Calculated properties

compound; space group; system; functional; remark; result
the reaction MoCp(CO)* → Mo(Cp)* + CO* on Mo(111); -; -; harmonic transition-state theory on r2SCAN+rVV10//rev-vdW-DF2; "the same calculation in rev-vdW-DF2 missed its lab check on barriers; an adsorbate's ring lies on the surface, and has nearly left its metal"; "log10 of the rate constant of the forward reaction in s⁻¹ at 200 °C 10.7; log10 of the rate constant of the forward reaction in s⁻¹ at 300 °C 11.1; log10 of the rate constant of the forward reaction in s⁻¹ at 400 °C 11.4"
amorphous indium-gallium oxide (2:1 In:Ga); -; O atom (bonded to 2 In and 1 Ga at 1.81 to 2.17 Å), defect-free, quenched sample 5; r²SCAN; "such values missed their lab check; a learned potential made the glass"; "C_Q (e²qQ/h) of ¹⁷O 3.08 MHz; quadrupolar asymmetry parameter η_Q 0.84"
the reaction HCOOH* + Cl* → HCOO* + HCl* on Ru(0001) precovered with 5.9 Cl per nm²; -; 1.02 nm² cell; r2SCAN+rVV10//rev-vdW-DF2; "the same calculation in rev-vdW-DF2 missed its lab check on clean surfaces' barriers; the saddle is mainly another motion than the bond's breaking"; "E_a relative to separately adsorbed reactants 0.89 eV; transition-state energy relative to the separately adsorbed products 0.61 eV; transition-state energy relative to that on the clean surface, both referenced to the gas phase 0.70 eV"
ordered Hf₀.₅Zr₀.₅O₂; Pc, #7; W–Ga complex (W_Hf–Ga_Hf), polar orthorhombic phase, Hf and Zr in alternate (001) planes, charge -2, spin 3/2, about C1 symmetry, nucleus: O with 1 Hf at 2.03 Å and 2 Zr at 2.03 to 2.15 Å, 2.86 Å from the atom with the most spin; HSE; -; integrated p spin density inside the atomic PAW sphere 0.009 electrons
Al₃Hf; I4/mmm, #139; suspended (112)-oriented film, 3.05 nm in thickness,, D022 structure, 13 atomic layers; r²SCAN; this method missed its lab check on elements' work functions; workfunction ϕ 4.04 eV
hexagonal BN; -; B vacancy, net spin 1 μB at charge -2 and 0 μB at charge -3, in a metastable form at charge -2; HSE; "an unsure charge correction; such values missed their lab check"; "ΔE_rel at q = -2, initial geometry q = -3 1.33 eV; ΔE_rel at q = -3, initial geometry q = -2 0.64 eV"
C-H bond scission in adsorbed CH to give C* + H* on Al/Ru-terminated RuAl(110); -; -; harmonic transition-state theory on r2SCAN+rVV10//rev-vdW-DF2; "the same calculation in rev-vdW-DF2 missed its lab check on barriers; the slab's lower magnetic state isn't used"; "log10 of the rate constant of the forward reaction in s⁻¹ at 200 °C 4.2; log10 of the rate constant of the forward reaction in s⁻¹ at 300 °C 5.8; log10 of the rate constant of the forward reaction in s⁻¹ at 400 °C 6.9; log10 of the backward rate constant in site⁻¹ s⁻¹ at 300 °C and unit coverages 3.9"
amorphous indium-zinc oxide (5:1 In:Zn); -; In atom (bonded to 5 O at 2.07 to 2.45 Å), defect-free, quenched sample 3; HSE06 on r2SCAN geometries; "such values missed their lab check, which had only other elements; a learned potential made the glass"; C_Q(¹¹⁵In) -232 MHz
SiH2(NHtBu)2 adsorbed on hydroxylated rutile SnO2(110), with 4.7 terminal OH and 4.7 bridging OH per nm²; -; coverage 0.58 per nm², intact; rev-vdW-DF2//r2SCAN+rVV10; "not checked against measurements; depends on the slab's thickness; at best metastable, as a reacted form is lower in r2SCAN+rVV10"; binding energy to the surface (negative if bound) -0.80 eV
bare NiAl(110); -; ordered monolayer of the phosphonic acid C6H2F5O3P (R-PO(OH)2 → RPO3H* + ½ H2, R = pentafluorophenyl), 3.46 molecules per nm², 2 per cell; rev-vdW-DF2; this kind of calculation missed its lab check; height of the monolayer's topmost atom above that of the uncoated surface, excluding hydrogen atoms 8.2 Å
homogeneous gas-phase protolytic reaction between SiHCl₂I and HI producing SiHClI₂ and HCl; -; -; ωB97X-D3(BJ); -; "length of the reacting Si–Cl bond in the first reactant 2.03 Å; Mayer bond order (MBO) of the reactive Si–Cl bond in the first reactant 1.22; first reactant's Hirshfeld charge on silicon 0.30 e; length of the reacting H–I bond in the second reactant 1.61 Å; Mayer bond order in reactant 2 of the H–I bond involved in the reaction 0.99"
β-Ga₂O₃; C2/m, #12; Rh incorporated on the Ga sublattice, charge +1, spin 1/2, on the Ga site with 6 O at a mean 2.00 Å, about Cs symmetry, nucleus: Ga with 4 O at 1.82 to 1.90 Å, 3.34 Å from the atom with the most spin; r2SCAN on HSE06 geometries; -; "⁶⁹Ga quadrupole coupling constant 20.1 MHz; Voronoi atomic spin population ρ 0.004 electrons"
Ti2AlC; P63/mmc; Rh migration by the vacancy mechanism, on Al's site, paired with a vacancy of Al; PBEsol on r2SCAN geometries; "the same calculation in r2SCAN missed its lab check; diffusion in real samples may be far faster"; Q with thermal equilibrium vacancies (relative to bulk Al) 3.66 eV
monoclinic HfO2; P21/c; vacancy of Hf next to a vacancy of O, on the O site with 3 Hf neighbours at a mean 2.08 Å, net spin 1 μB at charge -1 and 0 μB at charge -2; r²SCAN; "one charge is never the lowest (negative U); such energies were too low in their lab check"; E_em^vert (e⁻ capture, initial q = -1) 2.39 eV
wurtzite GaN; -; Zn–Zn complex (Zn_Ga–Zn_Ga), charge -1, spin 1/2, about Cs symmetry, nucleus: Ga with 4 N at 1.92 to 1.95 Å, 3.7 Å from the atom with the most spin, mean of 2 alike; r2SCAN on HSE06 geometries; "the isotropic part lacks core polarization; in a test radical the isotropic part was over 25% off the all-electron value"; "gallium-69 contact hyperfine constant -21.9 MHz; dipolar hyperfine coupling T(⁶⁹Ga) (A∥ = A_iso + 2T) 0.42 MHz"
gaseous ScCl2(NiPr2); -; name: dichloro(diisopropylamido)scandium; G0W0@ωB97X-D3(BJ)//ωB97X-D3(BJ); not checked against measurements; "binding energy of occupied level 13, counted from the highest, with levels of like energy grouped 15.5 eV; binding energy of occupied level 14, counted from the highest, with levels of like energy grouped 16.2 eV; binding energy of occupied level 15, counted from the highest, with levels of like energy grouped 17.1 eV; binding energy of occupied level 16, counted from the highest, with levels of like energy grouped 18.6 eV; binding energy of occupied level 17, counted from the highest, with levels of like energy grouped 20.3 eV; binding energy of occupied level 18, counted from the highest, with levels of like energy grouped 23.0 eV"
TiSi₂; Cmcm, #63; C49 structure, axes a < c < b, in shear on (010) along [100], other stresses relaxed; r²SCAN; past the first instability in r2SCAN; "d(Ti–Si) of the most stretched bond at shear strain γ = 21% 3.087 Å; d(Ti–Si) of the most stretched bond at shear strain γ = 22.8% 3.190 Å; d(Ti–Si) of the most stretched bond at shear strain γ = 24.5% 3.433 Å"
am-Ta₂O₅ with a surface OH concentration of 4.7 per nm²; -; "C atom (in C3H7AlO; bonded to 3 H and C; 0.7 Å above the adsorbate-free surface's top heavy atom) of the adsorbed product of the step O-H* + O-AlMe(OiPr)* → (O)2Al(OiPr)* + CH4 (earlier: AlMe2(OiPr) monomer binds at O-H and loses Me as CH4), coverage 0.79 per nm²"; r2SCAN ΔSCF on r2SCAN+rVV10 geometries; "its lab check passed, but had no case like this; one small patch, and a learned potential made the glass; the surface is metastable, as it has a lower form; the product may have lower forms"; C 1s binding energy (referenced to the vacuum level of the adsorbate-free surface, calibrated to one measured line) 289.25 eV
the reaction IrCp(CO)2* + O* → Ir(CO)2* + cyclo[CH(O)CHCHCHCH]* on Ir(111) precovered with 5.0 O per nm²; -; 1.61 nm² cell; harmonic transition-state theory on RPBE//rev-vdW-DF2; "an adsorbate's ring lies on the surface, and has nearly left its metal; the barrier may be too low, as DFT didn't follow the whole path; DFT didn't follow the whole path; may be too fast, as any rise to the separated fragments isn't counted"; "log10 of the forward rate constant in site⁻¹ s⁻¹ at 200 °C and unit coverages 1.9; log10 of the forward rate constant in site⁻¹ s⁻¹ at 300 °C and unit coverages 4.0; log10 of the forward rate constant in site⁻¹ s⁻¹ at 400 °C and unit coverages 5.4"
MgO; Fm-3m; F on O's site next to F on O's site, charge +1, spin 1/2, about D2h symmetry, nucleus: O with 6 Mg at 2.09 to 2.14 Å, 2.09 Å from the atom with the most spin, mean of 4 alike; HSE; this charge is never the stable one; "¹⁷O A-tensor eigenvalue of smallest magnitude -78.5 MHz; oxygen-17 hyperfine interaction tensor eigenvalue with the middle absolute value -78.9 MHz; principal component of A(¹⁷O) with the largest absolute value -87.2 MHz; core contribution to the ¹⁷O Fermi contact term 0.44 MHz"
reaction cyclo[C(CH3)(NCH3)N(CH3)SiH]* → SiHC(CH3)(NCH3)2* on Ni/Si-terminated NiSi(010) (axes b < a < c); -; -; optB88-vdW//rev-vdW-DF2; the same calculation in rev-vdW-DF2 missed its lab check; forward activation barrier from the adsorbed reactant 0.25 eV
homogeneous gas reaction in which ScBr₃ and SiF₄ swap ligands to yield ScBr₂F and SiBrF₃; -; -; CCSD(T)//ωB97X-D3(BJ); not checked against measurements; enthalpy of reaction at 298 K 57.6 kJ/mol
gas-phase ligand exchange Rh(EtCp)(CO)2 + AlH3 → RhH(CO)2 + AlH2(EtCp); -; -; ωB97X-D3(BJ); -; "relative entropy ΔS of the singlet TS in step 1 of 2 at 298 K and 1 bar (separated reactants as zero) -163.2 J/(mol K); zero-point energy contribution to the transition-state enthalpy relative to the separated reactants (singlet pathway, step 1 of 2) 5.4 kJ/mol"
a shorted capacitor of tetragonal (P4mm) PbTiO3 (001) on SrO-ended SrRuO3(001) and under Pt(001); -; 17 cation planes thick, ending in TiO2, cubic perovskite SrRuO3 and fcc Pt strained to fit the film, abrupt single-domain model, polarized away from the top interface, reached by spontaneous reversal from the opposite polarity, planes counted from the interface that the polarization points away from; r2SCAN+rVV10; not checked against measurements; "out-of-plane polar cation–anion displacement δ_z in cation plane 1 0.21 Å; out-of-plane polar cation–anion displacement δ_z in cation plane 2 0.32 Å; out-of-plane polar cation–anion displacement δ_z in cation plane 3 0.27 Å; out-of-plane polar cation–anion displacement δ_z in cation plane 4 0.34 Å; out-of-plane polar cation–anion displacement δ_z in cation plane 5 0.27 Å; out-of-plane polar cation–anion displacement δ_z in cation plane 6 0.34 Å"